Calculated properties

diamond cubic Si [Fd-3m], In on Si's site, charge -1, no free-carrier scattering by r2SCAN + T-matrix and Boltzmann transport (remark: this method missed its lab check on dopants that give free carriers) -> threshold defect concentration (lowering the lattice thermal conductivity at 300 K by 10%) 3e+18 cm⁻³, threshold defect concentration (lowering the lattice thermal conductivity at 300 K by 50%) 7.1e+19 cm⁻³
MgO, P interstitial, defect charge +3, carrier-phonon scattering not included by PBEsol (partly with r2SCAN force constants) + T-matrix and Boltzmann transport (remark: the same calculation in r2SCAN missed its lab check on dopants that give free carriers; the defect's scattering is probably a little low) -> threshold defect concentration (lowering the lattice thermal conductivity at 300 K by 10%) 1e+19 cm⁻³, threshold defect concentration (lowering the lattice thermal conductivity at 300 K by 50%) 1.3e+20 cm⁻³
4H-SiC, N interstitial, 4H polytype, neutral, 1 unpaired electron, averaged over directions by HSE06 (partly with r2SCAN force constants) + T-matrix and Boltzmann transport (remark: the same calculation in r2SCAN missed its lab check; leaves out scattering by the defect's spin or reorientation; from a small supercell, whose images affect the defect strongly) -> threshold defect concentration (lowering the lattice thermal conductivity at 300 K by 10%) 5.9e+18 cm⁻³, threshold defect concentration (lowering the lattice thermal conductivity at 300 K by 50%) 1.1e+20 cm⁻³
C [Fd-3m], O on C's site, charge +1, 1 unpaired electron, no free-carrier scattering by PBEsol (partly with r2SCAN force constants) + T-matrix and Boltzmann transport (remark: the same calculation in r2SCAN missed its lab check on dopants that give free carriers; leaves out scattering by the defect's spin or reorientation; from a small supercell, whose images affect the defect strongly) -> threshold defect concentration (lowering the lattice thermal conductivity at 300 K by 10%) 2.7e+18 cm⁻³, threshold defect concentration (lowering the lattice thermal conductivity at 300 K by 50%) 4.2e+19 cm⁻³
c-BN, C incorporated on the B sublattice, defect charge +1, carrier-phonon scattering not included by PBEsol (partly with r2SCAN force constants) + T-matrix and Boltzmann transport (remark: the same calculation in r2SCAN missed its lab check on dopants that give free carriers; the defect's scattering is probably a little low) -> threshold defect concentration (lowering the lattice thermal conductivity at 300 K by 10%) 1.9e+20 cm⁻³
zincblende BP [F-43m, No. 216], Li interstitial, defect charge +1, carrier-phonon scattering not included by r2SCAN + T-matrix and Boltzmann transport (remark: this method missed its lab check on dopants that give free carriers) -> threshold defect concentration (lowering the lattice thermal conductivity at 300 K by 10%) 3.3e+19 cm⁻³, threshold defect concentration (lowering the lattice thermal conductivity at 300 K by 50%) 6.1e+20 cm⁻³
zincblende Ge<sub>0.5</sub>Si<sub>0.5</sub> [F-43m, No. 216], Cu interstitial, modeled as ordered, charge state q = +1, no phonon scattering by electrons or holes by PBEsol (partly with r2SCAN force constants) + T-matrix and Boltzmann transport (remark: the same calculation in r2SCAN missed its lab check on dopants that give free carriers; the real, disordered material conducts heat much less well) -> threshold defect concentration (lowering the lattice thermal conductivity at 300 K by 10%) 1e+18 cm⁻³, threshold defect concentration (lowering the lattice thermal conductivity at 300 K by 50%) 4.8e+19 cm⁻³
monoclinic HfO<sub>2</sub> [P2<sub>1</sub>/c, No. 14], Li interstitial, q = +1, without phonon-carrier scattering, orientational average by PBEsol (partly with r2SCAN force constants) + T-matrix and Boltzmann transport (remark: the same calculation in r2SCAN missed its lab check on dopants that give free carriers; the defect's scattering is probably a little low; the host's anharmonic force constants fit less well than usual) -> threshold defect concentration (lowering the lattice thermal conductivity at 300 K by 10%) 1.2e+20 cm⁻³
GaN, B incorporated on the Ga sublattice, defect charge q = 0, orientation-averaged by PBEsol (partly with r2SCAN force constants) + T-matrix and Boltzmann transport (remark: the same calculation in r2SCAN missed its lab check; from a small supercell, whose images affect the defect strongly) -> threshold defect concentration (lowering the lattice thermal conductivity at 300 K by 10%) 1.4e+19 cm⁻³, threshold defect concentration (lowering the lattice thermal conductivity at 300 K by 50%) 2.4e+20 cm⁻³
GaAs, N interstitial, defect charge -1, carrier-phonon scattering not included by HSE06 (partly with r2SCAN force constants) + T-matrix and Boltzmann transport (remark: the same calculation in r2SCAN missed its lab check on dopants that give free carriers; the defect's scattering is probably a little low; from a small supercell, whose images affect the defect strongly; rough, as an atom is too loosely held to be harmonic) -> threshold defect concentration (lowering the lattice thermal conductivity at 300 K by 10%) 3.4e+18 cm⁻³, threshold defect concentration (lowering the lattice thermal conductivity at 300 K by 50%) 6.8e+19 cm⁻³
α-Ga<sub>2</sub>O<sub>3</sub>, Ta incorporated on the Ga sublattice, q = +2, without phonon-carrier scattering, orientational average by r2SCAN + T-matrix and Boltzmann transport (remark: this method missed its lab check on dopants that give free carriers; the defect's scattering is probably a little low) -> threshold defect concentration (lowering the lattice thermal conductivity at 300 K by 10%) 3.9e+19 cm⁻³, threshold defect concentration (lowering the lattice thermal conductivity at 300 K by 50%) 7.6e+20 cm⁻³
GaP, As incorporated on the Ga sublattice, defect charge +2, carrier-phonon scattering not included by HSE06 (partly with r2SCAN force constants) + T-matrix and Boltzmann transport (remark: the same calculation in r2SCAN missed its lab check on dopants that give free carriers; the defect's scattering is probably a little low) -> threshold defect concentration (lowering the lattice thermal conductivity at 300 K by 10%) 3.1e+19 cm⁻³, threshold defect concentration (lowering the lattice thermal conductivity at 300 K by 50%) 4.9e+20 cm⁻³